Y3Rh2NiIn3 intermetallic (#189), (10-10) surface, 19.3 Å film
functional: HISS
work function: 3.26 eV

NiAs-type PtSn, iridium-on-platinum substitution, 1 in 16
functional: DFT-r2SCAN
remark: doubtful
electronic density of states near the Fermi level (within about 0.4 eV): 0.318 states/eV per atom

Na2CdBr4 (Cmmm)
functional: DFT-PBEsol
bulk modulus: 15 GPa

TiSn3S6Se2 (#164), neutral missing sulfur atom (site 3 of 3), 36-atom cell, from the pure elements
functional: DFT-r2SCAN
remark: doubtful: it includes the strain energy of another functional's geometry
defect formation enthalpy ΔHf: 1.37 eV

TiFe2Al5 (I4/mmm), (100) surface, 9.8 Å film
functional: r2SCAN+rVV10
magnetization M: 0.64 μ_B/atom

In6Ga2TeSe7 (#8), nanosheet, 2 layers
functional: PBEsol+D3(BJ)
remark: doubtful
electron affinity (EA): 4.23 eV

KCNS (#57), (010) surface, 16.4 Å film
functional: DFT-r2SCAN
γ_surf: 0.21 J/m2

ZrNiAuAl (P-3m1), (10-10) surface, 11.0 Å film
functional: HISS+SOC
remark: doubtful: it includes the strain energy of another functional's geometry
γ_surf: 2.31 J/m2

Sc4CP2 (#55), (010) surface, 15.5 Å film
functional: DFT-PBEsol
work function: 2.90 eV

HfPdSi (hafnium palladium silicide) (#62), neutral palladium-on-silicon antisite, 24-atom cell
functional: DFT-r2SCAN
average outward displacement of the defect's nearest neighbors: 0.047 Å
maximum host-atom displacement Δr_max: 0.155 Å

Pd2AgSn2 intermetallic (#164)
functional: MS-B86bl
electronic density of states near the Fermi level (within about 0.2 eV): 0.302 states/eV per atom

ZnGa2PoTe3 (#8)
functional: v2-sregTM
hole eff. mass (directional harmonic avg.): 0.258 m₀

TiNi7 (Fm-3m), V substituting for Ti, 1 in 4
functional: r2SCAN+rVV10
electronic density of states near the Fermi level (within about 0.4 eV): 0.955 states/eV per atom
spin polarisation in the vicinity of the Fermi level: -62.91 %
net spin magnetisation per cell: 11.64 μB
maximum spin magnetic moment on a single atom: 0.974 μB

SrRh2 intermetallic (#194), (10-10) surface, 14.0 Å film
functional: DFT-PBEsol
theoretical band-gap energy: 0.00 eV
measured: bulk SrRh2 (C15, Fd-3m): band gap 0 eV (a metal, no gap)

ZnTiSiO5 (#9), indium-on-zinc substitution, 1 in 4
functional: GAM
remark: doubtful: it includes the strain energy of another functional's geometry
substitution energy: 1.33 eV

FeCo4Ni2 intermetallic (#160)
functional: DFT (LDA)
magnetization M: 1.36 μ_B/atom

SbSeS (#8)
functional: PET-OMat-S+D3(BJ) (machine-learned potential)
formation enthalpy: -0.27 eV atom⁻¹

MgHfNiCu intermetallic (#216)
functional: DFT-PBEsol
theoretical band-gap energy: 0.00 eV

PoSe3 (#229)
functional: DFT-HSE06
average volume per atom: 25.3 Å³/atom

Cu2SiS3 (#36), tin-on-copper substitution, 1 in 12
functional: TASK
net spin magnetisation per cell: 0.993 μB
maximum spin magnetic moment on a single atom: 0.242 μB

SrGa6 intermetallic (#123)
functional: DFT-r2SCAN
electronic density of states near the Fermi level (within about 0.4 eV): 0.274 states/eV per atom

Hg8Zn4Se6Te3S3 (#8)
functional: PET-MAD-S 1.6 (machine-learned potential)
average volume per atom: 27.7 Å³/atom

ordered In0.5Al0.5Sb (#160), (11-20) surface, 6.7 Å film
functional: HSE06@PBE
IP: 5.05 eV

YSi3 (I4/mmm), Cd substituting for Y (site 2 of 2), 1 in 8
functional: DFT (LDA)
remark: doubtful
substitution energy: 3.35 eV